* rhombohedral InGaZnO4 (R3m) with Sb substituting for 11.1% of the Ga (1.4×10²¹ dopants per cm³), crystalline, Ga and Zn in distinct layers, ordered neutral dopants, lattice constants fixed at pristine r2SCAN values, dopant site symmetry m, SOC neglected: TASK on r²SCAN geometries (remark: not checked against measurements; another form is close in energy, and other methods may prefer it) ΔEV on doping (host-core aligned) 0.011 eV, VBM spectral weight 98 %, Sb character at the top of the valence band 0.1 %
* wurtzite CdS (P6₃mc) in which 1.39% of the Cd sites hold Al, a dopant density of 2.8×10²⁰ cm⁻³, neutral dopants in a periodic supercell, lattice constants fixed at the undoped r2SCAN+rVV10 values, without SOC: TASK on r²SCAN geometries (remark: not checked against measurements) ΔEV on doping (host-core aligned) -0.027 eV, VBM spectral weight 97 %, Al character at the top of the valence band 0.0 %, ΔEC on doping (host-core aligned) -0.046 eV, spectral weight PKm(k) of the conduction band edge state 99 %, Al contribution to the conduction band minimum 0.4 %